Simulation summary

[DFT-r2SCAN] monoclinic hafnium oxide in P2_1/c, substitutional F on the O site paired with a missing O atom, 4-fold Hf-coordinated O site (mean distance 2.20 Å) and 3-fold Hf-coordinated O site (mean distance 2.08 Å), total magnetic moment 0 μB for q = -1 and 1 μB for q = -2 (remark: one charge would lose its carrier to a band; this method missed its lab check): (-/2-) defect level above the top of the valence band = 4.71 eV, (-/2-) defect level below the bottom of the conduction band = -0.13 eV
[G0W0 from r²SCAN + r²SCAN relaxation energies] indium gallium zinc oxide in R3m, interstitial Ag (remark: a lower state may be missing; less sure for a partly filled d or f shell; the host's gap may be too narrow; not converged with the cell's size; not checked against measurements): (2+/+) defect level above the top of the valence band = 0.83 eV
[DFT-HSE06] freestanding 2H-phase WSe2 monolayer with one W atom replaced by Nb under 2% in-plane biaxial compression (remark: depends on the cell's size; such values missed their lab check): (0/-) defect level above the top of the valence band = 0.51 eV, (0/-) defect level below the bottom of the conduction band = 1.64 eV, absolute (0/-1) transition level (vacuum level = 0) = -4.89 eV
[DFT-HSE06] 3C-silicon carbide, substitutional Mo on the Si site, global-minimum configuration found for each charge state (remark: not checked against measurements): (2+/+) defect level above the top of the valence band = 0.62 eV, dε(+2/+1)/dP, referenced to the VBM = 6 meV/GPa, ∂(E_CBM − ε(+2/+1))/∂P = -9 meV/GPa